Simulation summary

1. Ge1 Ni2 Pt2 Si1 [P4mm, No. 99]: PBEsol bulk modulus 221 GPa
2. Al9 Nb4 Ni1 Ru2 [P4mm, No. 99]: r2SCAN density of states within about 0.4 eV of the Fermi level 0.624 states/eV per atom, shear modulus (Hill average) 69.76 GPa, Young's modulus (Hill average) 182.3 GPa, elastic constant C11 233.8 GPa, elastic constant C12 114.3 GPa, elastic constant C13 128.5 GPa
3. TiSn3S6Se2 [R-3m]: PBEsol+DMFT largest lasting moment of a d shell in the paramagnet 0.039 μB, largest instantaneous moment of a d shell 1.395 μB
4. Al4 Ni1 Pt2 Ru1 [Cmmm, No. 65], -2% biaxial strain in the (010) plane: r2SCAN density of states within about 0.2 eV of the Fermi level 0.260 states/eV per atom, energy relative to the unstrained cell 7.630 meV/atom, mean in-plane stress, positive in tension -5.015 GPa
5. As1 Au1 O6 Sr2 [C2/m, No. 12]: mBJ calculated smallest direct gap 2.552 eV
6. Fe1 V6 W1 [Amm2, No. 38]: HSE06 (remark: without LO-TO splitting) highest zone-center phonon 331 cm-1
7. B1 Ga2 In1 P4 [P-4m2, No. 115]: WC (remark: doubtful: it includes the strain energy of another functional's geometry) formation energy -0.14 eV/atom
8. Nb1 O12 P6 [R-3, No. 148]: PBEsol formation energy -1.82 eV/atom
9. Br6 K2 U1 [Fm-3m, No. 225]: HSE06 magnetic moment 0.22 μB/atom
10. LiSc2BiO6 [R3], -1.5% biaxial strain in the (0001) plane: r2SCAN (remark: doubtful) hole mass (harmonic mean over directions) 1.922 m_e
11. Au1 Cr1 Pt6 [P4/mmm, No. 123], spins ferromagnetic: PBEsol magnetic moment 0.26 μB/atom
12. Cl4 Cs2 O2 Pu1 [C2/m, No. 12]: HSE06 largest spin moment on one atom 2.289 μB